Computed values

Crystal; Symmetry; Case; Method; Remark; Electron effective mass [m_e]
Hf2ZrSSe5; Cm; -; r2SCAN+D3(BJ); doubtful; 0.54
MoTeSe; #12; sheet, 1L; r2SCAN+D3(BJ); -; 0.52
Sn2GeSeTe2; #156; -; SCAN; -; 0.33
LaSi2TaO8; #119; -; PBE; doubtful; 2.23
zirconium tin sulfide ZrSn2S6; #12; -; GLLB-SC; -; 0.81
ordered GaIn0.5Al0.5O3; #8; -; PBEsol; -; 0.25
SnPtS2Se2; #12; sheet, 1L; PBE+D3(BJ); -; 0.52
MgGeN2; R3m; -; PBEsol; doubtful: the gap is so narrow that the bands may be inverted; 0.10
Pb5SnO6; Pm; sheet, 1 layer; LDA; -; 0.46
LiSbO2; #99; sheet, 3 monolayers; r2SCAN; -; 0.37
WSSe; R3m; -; LDA; -; 0.51
ordered GeS0.5Te0.25Se0.25; #6; -; r2SCAN+rVV10; -; 0.35